DFT results

r²SCAN predicts that Ru_Pd substitutional defect in amorphous Pd₈₀Si₂₀ (averaged over the different sites) (remark: not checked against measurements; a learned potential made the glass; some hops don't start from their lowest state; some hops differ from the host atom's; only 2 sites gave a value; sites were chosen for an easy hop of the host's atom) has a solute–vacancy binding energy for an adjacent Pd vacancy (positive = attraction) of -0.14 eV.
RPBE on r²SCAN geometries predicts that Bi_Pd substitutional defect in amorphous Pd₇₈Cu₆Si₁₆ (averaged over the different sites) (remark: not checked against measurements; a learned potential made the glass; only 2 sites gave a value; sites were chosen for an easy hop of the host's atom) has a solute–vacancy binding energy for an adjacent Pd vacancy (positive = attraction) of 0.26 eV and a migration barrier into a neighboring Pd vacancy of 0.45 eV.
r²SCAN predicts that Pt on Pd's site in amorphous Pd78Cu6Si16 (mean over sites) (remark: not checked against measurements; a learned potential made the glass; sites were chosen for an easy hop of the host's atom) has a solute–vacancy binding energy for an adjacent Pd vacancy (positive = attraction) of 0.02 eV.
r²SCAN gives Al on Pd's site in amorphous Pd80Si20 (mean over sites) (remark: not checked against measurements; a learned potential made the glass; some hops differ from the host atom's; sites were chosen for an easy hop of the host's atom) a solute–vacancy binding energy for an adjacent Pd vacancy (positive = attraction) of -0.08 eV.
RPBE on r²SCAN geometries predicts that W_Pd substitutional defect in amorphous Pd₈₀Si₂₀ (averaged over the different sites) (remark: not checked against measurements; a learned potential made the glass; only 2 sites gave a value; sites were chosen for an easy hop of the host's atom) has a solute–vacancy binding energy for an adjacent Pd vacancy (positive = attraction) of -0.30 eV.
r²SCAN gives Rh_Pd substitutional defect in amorphous Pd₈₀Si₂₀ (averaged over the different sites) (remark: not checked against measurements; a learned potential made the glass; some hops don't start from their lowest state; some hops differ from the host atom's; only 2 sites gave a value; sites were chosen for an easy hop of the host's atom) a solute–vacancy binding energy for an adjacent Pd vacancy (positive = attraction) of -0.10 eV.